{"compound": "amorphous InGaZnO_x (In/Ga/Zn molar ratio 2/3/1)", "system": "Zn atom (neighbours O at 1.88, 1.91, 2.09 and 2.18 Å; nearest metal Ga at 2.90 Å; 5.64 Å from the defect) at an O vacancy with one H 6.0 Å away (charge 0; as H on metal; the missing O was bonded to 1 In and 2 Ga; the metals nearest to the vacant site are In at 2.0 Å, Zn at 2.2 Å, Ga at 2.5 Å, Ga at 3.0 Å and In at 3.1 Å)", "method": "HSE06 on r2SCAN geometries", "remark": "a learned potential made the glass; this form is never the stable one in HSE06", "s-orbital spin population in the atom's PAW sphere [electrons]": 0.008, "p-orbital spin population in the atom's PAW sphere [electrons]": 0.021, "l = 2 spin population in the atom's PAW augmentation sphere [electrons]": 0.025}
{"compound": "amorphous Ga-Zn oxide (Ga:Zn = 5:1)", "system": "O atom (neighbours Ga at 1.81 Å (which has 4 O), Ga at 1.88 Å (4 O), Ga at 1.88 Å (5 O)), defect-free, quenched sample 5, 1 eV broadening, energy scale calibrated to ZnO's measured peak", "method": "LAK with a full core hole on r2SCAN geometries", "remark": "not checked against measurements; a learned potential made the glass", "cross-section at the top of the only O K-edge NEXAFS peak [Mb]": 1.14}
{"compound": "a shorted capacitor of polar (Pca21) Hf0.5Zr0.5O2 (001) between Ti-ended TiN(111) electrodes", "system": "8 cation planes thick, ordered alloy, rock-salt TiN strained to fit the film, abrupt single-domain model, polarization counted from cubic fluorite, with Ru in place of the metal of the electrode's first plane at its top interface, at the top electrode", "method": "RPBE on r2SCAN+rVV10 geometries", "remark": "the same calculation in r2SCAN+rVV10 missed its lab check; includes any change in the interface's bonding", "electron barrier change ΔΦn upon polarization switching (away from the electrode minus toward it) [eV]": -1.27}
{"compound": "OsSi", "space_group": "Pm-3m", "system": "randomly placed Os atoms on Si sites, 6.1 per 100 lattice sites, or 12% of the Si sites, begun with parallel moments", "method": "LDA on PBEsol geometries", "remark": "relaxed without spin", "g(EF), electronic density of states per atom at the Fermi level [states/(eV atom)]": 0.32}
{"compound": "BN", "space_group": "F-43m", "system": "O on N's site next to a vacancy of B, charge +1, spin 3/2, about C3v symmetry, nucleus: B with 4 N at 1.53 to 1.57 Å, 1.53 Å from the atom with the most spin, mean of 3 alike", "method": "r2SCAN on HSE06 geometries", "remark": "a state with opposed spins is lower; not HSE06's ground state; in a test radical the isotropic part was over 25% off the all-electron value", "a_iso(¹¹B) [MHz]": -8.55, "axial part b of the boron-11 hyperfine tensor (where A∥ = a + 2b) [MHz]": 1.03}
{"compound": "pyridine adsorbed on graphite(0001)", "system": "coverage 0.77 per nm², intact", "method": "r2SCAN+rVV10", "adsorption energy E_ads (negative = exothermic) [eV]": -0.49}
{"compound": "wurtzite GaN", "space_group": "P63mc", "system": "P on N's site next to interstitial F, net spin 0 μB at charge +3 and 1 μB at charge +2, in a metastable form at charge +2", "method": "DD-r2SCAN", "remark": "it has rearranged away from the named sites; one charge is never the lowest (negative U); from an extrapolated curve; such values missed their lab check", "E(q = +2, Req of q = +3) − E(q = +2, Req of q = +2) [eV]": 1.00, "Huang-Rhys parameter for charge state +2, from the relaxed geometry of charge state +3": 36}
{"compound": "amorphous InGaO_x (In/Ga = 2/1)", "system": "O atom (neighbours Ga at 1.84 Å (which has 4 O), In at 2.08 Å (5 O), In at 2.19 Å (5 O); 2.13 Å from the defect) at an O vacancy (charge +2; the missing O was bonded to 2 In and 1 Ga; nearest metals Ga at 2.0 Å, In at 2.3 Å, In at 2.6 Å, Ga at 2.9 Å and Ga at 3.7 Å)", "method": "HSE06 ΔSCF on r2SCAN geometries", "remark": "not checked against measurements; a learned potential made the glass; without the cell's charged background, about 0.2 eV higher per unit of positive charge", "O 1s BE shift vs. mean O BE of the defect-free film [eV]": 0.36}
{"compound": "Ga atom dissolved interstitially in amorphous TiO₂", "system": "charge state +3, EF at midgap, averaged over the lowest-energy site of each cell", "method": "HSE06 on r2SCAN geometries", "remark": "not checked against measurements; a learned potential made the glass", "solution energy relative to a free Ga atom [eV]": -6.67}
{"compound": "GaAl3P4", "space_group": "P-43m", "system": "Nb on Al's site, an ordered alloy", "method": "r2SCAN with HSE06 band edges", "remark": "such peaks were too low in GaN", "vertical emission energy for radiative electron capture by the +1 state [eV]": 1.14}
{"compound": "Ta", "space_group": "Im3̄m", "system": "silver replacing tantalum at the pure screw (1/2)⟨111⟩ dislocation, Burgers vector b = 1/2⟨111⟩, ξ = ⟨111⟩, linear defect density of 1 per 8.5 Å", "method": "DFT-PBEsol", "shortest interatomic distance to Ag in the bulk crystal [angstrom]": 2.87, "Lowdin charge of Ag, bulk [e]": 0.66}
{"compound": "aqueous conversion of [Mo(C2H5O7P2)(OH)(H2O)3]⁻ (octahedral, quartet, ligand bound by 2 phosphoryl O, protonated at alcohol O and phosphoryl O) to [Mo(C2H4O7P2)(H2O)3]⁻ (octahedral, quartet, ligand bound by 1 alcohol O and 2 phosphoryl O, protonated at phosphoryl O)", "system": "balanced by liquid water; ligand, in any protonation state: 1-hydroxyethane-1,1-diphosphonate", "method": "ωB97M-V/SMD//B3LYP-D4 with no outer waters", "remark": "not checked against measurements", "standard-state Gibbs free energy change (25 °C) [kJ mol⁻¹]": 6.9}
{"compound": "α-cristobalite SiO2(101) with 4.9 single silanols per nm²", "system": "C atom (bonded to 3 H and C; one of 10 alike) of intact adsorbed Sr(C5Me5)2, coverage 0.61 per nm²", "method": "PBEsol ΔSCF on r2SCAN+rVV10 geometries", "remark": "its lab check passed, but had no case like this; at best metastable, as a reacted form is lower", "C 1s BE (vs. E_vac of the adsorbate-free surface, one-point calibration to experiment) [eV]": 289.09}
{"compound": "4H-SiC", "space_group": "P6₃mc", "system": "Al_Si-F_C, 4H polytype, charge +1, spin 1/2, on the hexagonal site of Si and the quasi-cubic site of C, about Cs symmetry, nucleus: Si with 3 C at 1.83 to 1.85 Å, with the most spin, mean of 2 alike", "method": "DFT-HSE06", "remark": "this charge is never the stable one", "integrated spin magnetization in the atom's Voronoi volume [electrons]": 0.238, "s-orbital spin population in the atom's PAW sphere [electrons]": 0.013, "p-orbital spin population in the atom's PAW sphere [electrons]": 0.098, "d contribution to the site's PAW-sphere spin magnetisation [electrons]": 0.002}
{"compound": "amorphous phase of Ta₃N₅", "system": "one H2 molecule, at one cell's bottleneck, in a ring of 4 Ta and 4 N atoms, centred 1.98 Å from the nearest atom of the undisturbed glass, closest contact H to N 1.89 Å, at the transition state", "method": "r2SCAN+rVV10", "remark": "a learned potential made the glass; for the intact gas, which may also react with the glass", "atoms-in-molecules (AIM) net molecular charge [e]": -0.04, "guest molecule bond length [angstrom]": 0.758, "Δr_max of the host atoms [angstrom]": 0.21, "glass deformation energy E_def [eV]": 0.34}
{"compound": "CH₃N(CH)CH* dissociation into CH₃NCH* and CH* on Pt(111)", "method": "rev-vdW-DF2", "remark": "this method missed its lab check", "transition-state energy relative to the adsorbed reactant [eV]": 1.12}
{"compound": "reaction Ru(CH2CHCH2)2(cod)* → Ru(CH2CHCH2)(CH2CHCH)(cod)* + H* on Ru(0001) precovered with 1.9 CH2CHCH2 per nm²", "system": "1.59 nm² cell, cod: 1,5-cyclooctadiene", "method": "optB88-vdW//rev-vdW-DF2", "remark": "the same calculation in rev-vdW-DF2 missed its lab check on clean surfaces' barriers", "transition-state energy relative to the adsorbed reactant [eV]": 0.26, "ΔEa,app (covered − clean), with gas-phase reference states [eV]": 0.10}
{"compound": "reaction 1/2 Co2(CO)8(g) + 4 N2O(g) → Co(s) + 4 CO2(g) + 4 N2(g)", "method": "r2SCAN+rVV10//rev-vdW-DF2", "remark": "this method missed its lab check, putting depositions too far uphill", "ZPE-uncorrected reaction energy (electronic energies only) [eV]": -11.38, "thermodynamic driving force as ΔG of reaction at 200 °C, each gas at 1 bar [eV]": -13.70, "thermodynamic driving force as ΔG of reaction at 300 °C, each gas at 1 bar [eV]": -14.15, "thermodynamic driving force as ΔG of reaction at 400 °C, each gas at 1 bar [eV]": -14.60}
{"compound": "reaction Ti(N(CH3)2)2Cl2* → Ti(N(CH3)2)2Cl* + Cl* on Al-terminated Al3Ti(110) precovered with 5.0 C2H5 per nm²", "system": "simulation cell of 1.4 nm² in the surface plane", "method": "harmonic transition-state theory on optB88-vdW//rev-vdW-DF2", "remark": "the same calculation in rev-vdW-DF2 missed its lab check on clean surfaces' barriers; only an estimate, as no saddle converged; may be too fast, as any rise to the separated fragments isn't counted", "log10 of the forward rate coefficient in s⁻¹ at 200 °C": 0.5, "log10 of the forward rate coefficient in s⁻¹ at 300 °C": 2.3, "log10 of the forward rate coefficient in s⁻¹ at 400 °C": 3.6, "log10 of the reactive sticking coefficient at 300 °C, neglecting site blocking by the layer": -9.6}
{"compound": "freestanding (211)-oriented antipolar Pbca Hf₀.₅Zr₀.₅O₂ thin film with a thickness of 5 cation layers", "system": "indexed using lattice parameters 10.0, 5.2 and 5.1 Å, Hf planes alternating with Zr planes, 4 exchange(s) of type O → 2 F per 90 Å² on each of the two surfaces", "method": "PBEsol on r2SCAN+rVV10 geometries", "remark": "not checked against measurements", "surface energy γ (mean of both faces, relative to the crystal and free HF and H2O at 0 K) [J m⁻²]": -0.15, "relative energy (references: monoclinic P21/c bulk, free HF and free H₂O, 0 K) [meV per cation]": -1.3, "energy of the uncleaved crystal above the bulk monoclinic phase (space group P21/c) [meV per cation]": 40.9, "ΔE per O → 2 F exchange vs. the bare slab (HF in, H₂O out, negative if favorable) [eV]": -1.962, "magnitude of the vacuum-level step across the film [eV]": 0.06}
{"compound": "ScF3(100) at its fivefold site", "system": "reaction Sc(NH2)* + 2 F* → Sc vacancy + ScF2(NH2)(g) at a top Sc atom (originally bonded to 5 F), 1.62 nm² cell", "method": "HSE06-D3(BJ)//r2SCAN+rVV10", "remark": "not checked against measurements; includes a rearrangement of the surface; the vacancy's form may be peculiar to r2SCAN+rVV10", "energy cost of releasing the etch product from the surface into the gas phase [eV]": 6.03}
{"compound": "Ni segregant at the Ta-terminated Ir(111)/WC-type TaN(0001) coincidence interface", "system": "solute coverage 1 atom per 1.02 nm², 16:13 coincidence cell, 13.9° rotation, TaN strained 2.7% and 2.7%", "method": "DFT-r2SCAN", "remark": "this method missed its lab check; an idealized interface, with no sites tried inside the TaN; the host has moments that may be an artifact; the conductor would break within itself first", "Rice-Wang embrittlement energy per solute atom, signed negative for embrittlers and positive for cohesion enhancers, solute ending up on the Ir fracture surface [eV]": 0.04, "change in work of separation per area for cleavage that leaves the solute on iridium [J m⁻²]": 0.01}
{"compound": "clean silicon (111) surface with its 2×2 adatom–rest-atom reconstruction", "system": "Si atom (in Cl3Si; bonded to 3 Cl, and to Si of the surface) of reacted SiCl4 (split into Cl3Si (on Si) and Cl (on Si)), areal coverage of 0.65 per square nanometer", "method": "r2SCAN ΔSCF on r2SCAN+rVV10 geometries", "remark": "not checked against measurements; the real surface's full reconstruction is left out; other products may be lower", "Si 2p3/2 chemical shift referenced to the silicon atom bonded to 4 Cl in the free SiCl₄ molecule [eV]": -2.92, "Si 2p3/2 initial-state shift vs. Si bound to 4 Cl in SiCl₄(g) [eV]": -0.85, "final-state term of ΔBE(Si 2p3/2) vs. gas-phase SiCl₄ (reference Si bonded to 4 Cl) [eV]": -2.07}
{"compound": "Ta₇₂N₁₈O₁₀ in the amorphous state", "system": "formed by rapid cooling of the melt", "method": "DFT-PBEsol", "remark": "a learned potential made the glass", "typical O–O nearest-neighbor distance [angstrom]": 2.54, "typical interatomic distance from oxygen to the closest nitrogen [angstrom]": 2.80, "typical interatomic distance from oxygen to the closest tantalum [angstrom]": 2.05, "typical N–N nearest-neighbor distance [angstrom]": 3.07, "typical interatomic distance from nitrogen to the closest tantalum [angstrom]": 2.07, "typical Ta–Ta nearest-neighbor distance [angstrom]": 2.76}
{"compound": "amorphous InZnO_x (In/Zn = 5/1)", "system": "O atom (bonded to 3 In and 1 Zn; 3.69 Å from the defect) at interstitial H (charge -1; as H on metal; nearest metals In at 1.8 Å, In at 1.9 Å, In at 3.0 Å, In at 3.5 Å and Zn at 3.6 Å)", "method": "HSE06 on r2SCAN geometries", "remark": "such values missed their lab check; a learned potential made the glass; usually not the lowest form at this charge", "¹⁷O quadrupolar coupling constant C_Q [MHz]": -2.00}
{"compound": "amorphous In-Zn oxide (In:Zn = 2:1)", "system": "O atom (bonded to 4 Zn; 3.18 Å from the defect) at an O vacancy (charge 0; the missing O was bonded to 3 In and 1 Zn; nearest metals Zn at 1.8 Å, In at 1.8 Å, In at 2.5 Å, In at 2.7 Å and Zn at 3.8 Å)", "method": "HSE06 on r2SCAN geometries", "remark": "such values missed their lab check; a learned potential made the glass", "¹⁷O quadrupolar coupling constant C_Q [MHz]": 1.16}
{"compound": "amorphous InGaO_x (In/Ga = 1/1)", "system": "O atom (bonded to 1 In and 2 Ga; 2.82 Å from the defect) at an O vacancy (charge 0; the missing O was bonded to 1 In and 2 Ga; nearest metals Ga at 1.5 Å, In at 1.6 Å, Ga at 2.6 Å, Ga at 3.3 Å and In at 3.4 Å)", "method": "DFT-r2SCAN", "remark": "such values missed their lab check; a learned potential made the glass", "¹⁷O quadrupolar coupling constant C_Q [MHz]": 5.61, "quadrupolar asymmetry": 0.34}
{"compound": "the gas-phase dissociative electron attachment e⁻ + TeMe(OSiMe3) → TeMe + OSiMe3⁻", "method": "CCSD(T)//ωB97X-D3(BJ)", "remark": "not checked against measurements", "thermochemical onset at 0 K [eV]": -0.18}
{"compound": "HBr adsorbed on AlN(10-10), with one NH2 on each top Al and one H on each top N", "system": "coverage 1.08 per nm², intact", "method": "rev-vdW-DF2//r2SCAN+rVV10", "remark": "not checked against measurements; at best metastable, as a reacted form is lower in r2SCAN+rVV10", "adsorption energy E_ads (negative = exothermic) [eV]": -0.21}
{"compound": "amorphous In-Ga-Zn oxide (In:Ga:Zn = 5:1:6)", "system": "Zn atom (neighbours O at 1.91, 1.93, 1.95 and 2.05 Å; nearest metal Ga at 3.00 Å; 3.68 Å from the defect) at interstitial H (charge +1; as a hydroxyl; nearest metals Zn at 2.4 Å, Ga at 2.5 Å, In at 2.7 Å, In at 2.7 Å and In at 3.0 Å)", "method": "DFT-r2SCAN", "remark": "not checked against measurements; a learned potential made the glass; includes a lasting rearrangement of the glass; without the cell's charged background, about 0.2 eV higher per unit of positive charge; with the core hole its sign may differ", "Zn 1s XPS binding energy shift (initial-state approximation) referenced to the mean of all Zn sites in the defect-free film [eV]": -0.32, "initial-state Zn 1s core-level shift (CLS) from the same atom's binding energy in the pristine structure [eV]": 0.17}
{"compound": "gaseous MnCp(CO)(PH3)", "system": "name: carbonyl(cyclopentadienyl)(phosphine)manganese", "method": "binary-encounter-Bethe (BEB) theory on G0W0 levels//ωB97X-D3(BJ)", "remark": "not checked against measurements; a ground state's spin is unsure", "Maxwellian electron-impact ionization rate coefficient at Te = 2 eV [m³/s]": 1.5e-15, "Maxwellian electron-impact ionization rate coefficient at Te = 3 eV [m³/s]": 8.3e-15, "Maxwellian electron-impact ionization rate coefficient at Te = 5 eV [m³/s]": 4.1e-14, "Maxwellian electron-impact ionization rate coefficient at Te = 10 eV [m³/s]": 1.9e-13}
{"compound": "reaction TiCpCl3(g) + 3/2 Si2H6(g) → TiSi2(s) + CpH(g) + SiCl2(g) + 7/2 H2(g) + HCl(g)", "method": "r2SCAN+rVV10//rev-vdW-DF2", "remark": "this method missed its lab check, putting depositions too far uphill", "ZPE-uncorrected reaction energy (electronic energies only) [eV]": 3.06, "thermodynamic driving force as ΔG of reaction at 200 °C, each gas at 1 bar [eV]": 0.67, "thermodynamic driving force as ΔG of reaction at 300 °C, each gas at 1 bar [eV]": 0.21, "thermodynamic driving force as ΔG of reaction at 400 °C, each gas at 1 bar [eV]": -0.25}